DFT results

Formula  Space group  System  Functional  Remark  Result  lab value
Ca4ZnCdSi2  P4/mmm, no. 123  -  r²SCAN  -  mixing energy relative to Ca2ZnSi and Ca2CdSi in the Fm-3m structure 0.826 meV per atom  -
Pb3SnSe2Te2  R3m, no. 160  Sb replacing Te (SbTe) (next to 6 Pb), site fraction 1/8  GGA-PBEsol  -  substitutional energy 1.1 eV  -
In9Sn2Bi  P4/mmm, no. 123  neutral antisite Sn on the In sublattice (SnIn) (site 3 of 4), 24-atom host supercell  r²SCAN  -  N(E) within ~0.4 eV of E_F 0.485 states/eV per atom  -
SiO2  P1, no. 1  H replacing O (HO) (site 3 of 8), site fraction 1/32  HSE06  -  computed largest E_g near the Fermi energy 3.244 eV; computed energy gap between occupied and unoccupied states 3.118 eV; net spin magnetisation per cell 1 μB; maximum local spin moment 0.148 μB  undoped SiO2 (amorphous, fused silica): band gap = 9.0 eV (298 K)
ScAl2B3N6  P31m, no. 157  -  WC  -  average volume per atom 9 Å3/atom  -
RuAgF6  P-31c, no. 163  -  LDA  doubtful: it includes the strain energy of another functional's geometry  enthalpy of formation -1.8 eV atom⁻¹  -
Ca2Cu4AlGe3  C222  Mn substituting for Cu (site 3 of 3), 1 in 12  HSE06  doubtful  net spin magnetisation per cell 4.216 μB  -
MgLaSn  I4/mmm, no. 139  -  PET-OMat-S (machine-learned potential)  -  lowest optical-branch frequency at the BZ center (negative for an imaginary mode) 63.54 cm^-1  -
CoRh2S4  Fd-3m  As substituting for S, 6.25% As  GGA-PBEsol  -  N(E) within ~0.4 eV of E_F 0.537 states/eV per atom  -
(110) Pd2Au6Al surface  C2/m, no. 12  5.8-Å-thick slab  HSE06  doubtful: it includes the strain energy of another functional's geometry  E_surf 1.0 J/m²  -
(100) Mn2CrCGe surface  I4/mcm, no. 140  7.8-Å-thick slab  r²SCAN  -  N(E) within ~0.2 eV of E_F 0.453 states/eV per atom; spin polarization near E_F -33.40 %; maximum local spin moment 3.309 μB  -
Ir2NiO6  P4_2/mnm, no. 136  -  GGA-PBEsol  without LO-TO splitting  top zone-centre optical mode 765 cm^-1  -